crystal & functional & remark & result \\
\hline
R-3c Ba3W2O9(01-12) on Cmcm Ta3N5(001) & r2SCAN+rVV10 & - & work of separation 0.96 J/m²; shortest distance across 2.05 Å; interface dipole -0.86 eV \\
Cm ScAl3N4(010) [wurtzite (11-20)] on I-42d CaGeN2(100) & r2SCAN+rVV10 & - & work of separation 1.93 J/m²; shortest distance across 1.86 Å; interface dipole -0.91 eV \\
monoclinic Zn3Mo2O9(001)/antiperovskite K3OI(100) & r2SCAN+rVV10 & - & work of separation 2.00 J/m²; shortest distance across 1.84 Å; interface dipole 2.75 eV \\
cubic ErSb(100)/tetragonal Zr3GeO8(001) & r2SCAN+rVV10 & this method failed a lab check: work of separation & work of separation 1.28 J/m² \\
trigonal Ag2F(10-10)/hexagonal Nb2GaC(10-10) & r2SCAN+rVV10 & - & work of separation 1.80 J/m²; shortest distance across 2.00 Å; contact potential 0.90 eV \\
hexagonal NdGa2(10-11)/β-FeSi2(110) & r2SCAN+rVV10 & this method failed a lab check: work of separation & work of separation 2.44 J/m² \\
rhombohedral Bi(01-12)/monoclinic ZnWO4(010) & r2SCAN+rVV10 & this method failed a lab check: work of separation & work of separation 0.43 J/m² \\
rock-salt NaI(100)/triclinic Ca2V2O7(101) & r2SCAN+rVV10 & - & work of separation 0.32 J/m²; shortest distance across 2.29 Å; interface dipole 0.43 eV \\
Fm-3m TiN(100) on P-4m2 HgCdTe2(001) [zincblende (100)] & r2SCAN+rVV10 & this method failed a lab check: work of separation & work of separation 0.69 J/m² \\
CuAu(101) on W-terminated W2B(001) & r2SCAN+rVV10 & - & work of separation 4.05 J/m²; work of adhesion (at most twice the metal's surface energy) 2.81 J/m²; contact angle 0 degrees; spacing 2.19 Å \\
P-6m2 NbN(10-10) on R-3m RbNdSe2(10-14) & r2SCAN+rVV10 & this method failed a lab check: work of separation & work of separation 0.47 J/m² \\
tetragonal HfH2(101)/cubic Sc3InN(100) & r2SCAN+rVV10 & - & work of separation 2.15 J/m²; shortest distance across 2.01 Å; contact potential 0.30 eV \\
Pm-3m RuAl(110) on Pmmn Cu3Al(001) & r2SCAN+rVV10 & - & work of separation 3.83 J/m²; shortest distance across 2.30 Å; contact potential 0.01 eV \\
tetragonal Hf5Te4(110)/cubic ThN(100) & r2SCAN+rVV10 & - & work of separation 1.70 J/m²; shortest distance across 2.24 Å; contact potential 1.05 eV \\
trigonal PtS2(0001)/hexagonal CdS(10-10) & r2SCAN+rVV10 & - & work of separation 0.28 J/m²; shortest distance across 3.02 Å; interface dipole -0.28 eV \\
orthorhombic SrSn(111)/tetragonal CdZnTe2(100) [zincblende (110)] & r2SCAN+rVV10 & this method failed a lab check: work of separation & work of separation 0.81 J/m² \\
P63/mmc TaS2(0001) on R-3m LaCuO2(01-12) & r2SCAN+rVV10 & this method failed a lab check: work of separation & work of separation 0.61 J/m² \\
cubic ZrN(100)/tetragonal SnO(001) & r2SCAN+rVV10 & this method failed a lab check: work of separation & work of separation 0.69 J/m² \\
Cu(001) on Si2N2O(110) & r2SCAN+rVV10 & this method failed its lab check & work of separation 1.71 J/m²; work of adhesion (at most twice the metal's surface energy) 1.71 J/m²; contact angle 99 degrees \\
trigonal CaI2(0001)/trigonal La2O3(0001) & r2SCAN+rVV10 & - & work of separation 0.22 J/m²; shortest distance across 3.40 Å; interface dipole -0.16 eV \\
R-3m Sb2Te3(0001) on P42/mnm GeO2(100) & r2SCAN+rVV10 & - & work of separation 0.25 J/m²; shortest distance across 3.14 Å; interface dipole -0.83 eV \\
tetragonal ZnGa2Se4(001)/cubic SrN2O6(100) & r2SCAN+rVV10 & - & work of separation 0.31 J/m²; shortest distance across 2.11 Å; interface dipole -0.07 eV \\
orthorhombic SrZnO2(101)/tetragonal InGaSb2(100) [zincblende (110)] & r2SCAN+rVV10 & - & work of separation 0.56 J/m²; shortest distance across 2.13 Å; interface dipole -0.61 eV \\
cubic GeTe(110)/c-BN(110) & r2SCAN+rVV10 & - & work of separation 0.30 J/m²; shortest distance across 3.35 Å; interface dipole 0.04 eV \\